Calculated properties

gaseous WCl4(OiPr)2, name: tetrachlorodiisopropoxotungsten by G0W0@ωB97X-D3(BJ)//ωB97X-D3(BJ) (remark: not checked against measurements) → E<sub>B</sub> of occupied level 31 (numbered from the HOMO, degenerate levels grouped) 24.2 eV, E<sub>B</sub> of occupied level 32 (numbered from the HOMO, degenerate levels grouped) 24.9 eV, E<sub>B</sub> of occupied level 33 (numbered from the HOMO, degenerate levels grouped) 25.0 eV, E<sub>B</sub> of occupied level 34 (numbered from the HOMO, degenerate levels grouped) 31.0 eV, E<sub>B</sub> of occupied level 35 (numbered from the HOMO, degenerate levels grouped) 31.7 eV
gaseous Ta(NtBu)(NEt2)2, name: (tert-butylimido)bis(diethylamido)tantalum by G0W0@ωB97X-D3(BJ)//ωB97X-D3(BJ) (remark: not checked against measurements) → E<sub>B</sub> of occupied level 31 (numbered from the HOMO, degenerate levels grouped) 27.2 eV